* Ho-Co-Cu compound HoCo3Cu2 [P6/mmm]: PBEsol+SOC theoretical band gap 0.00 eV
* Sc-Mn-Ru compound Sc2MnRu3 [P-3m1]: r²SCAN theoretical band gap 0.00 eV
* tantalum germanide (TaGe2) [Pnma]: SCAN theoretical band gap 0.00 eV; vs measured: TaGe2 (phase not stated): band gap = 0 eV (metallic, no gap)
* Al2SSe2 [Cc], -1% [001] uniaxial strain: DD-RSH-CAM theoretical band gap 4.19 eV
* Ti-Ta-Ni-Al compound TiTaNi2Al4 [Pmm2]: HSE theoretical band gap 0.00 eV
* copper tin antimonide (CuSnSb) [P3m1]: HSE theoretical band gap 0.00 eV
* Y-Sc-Pd compound YSc2Pd3 [P4/mmm], under biaxial strain of +0.8% in the (001) plane: GGA-PBEsol theoretical band gap 0.00 eV
* barium palladium sulfide (Ba2PdS) [Fd-3m]: HSE theoretical band gap 1.35 eV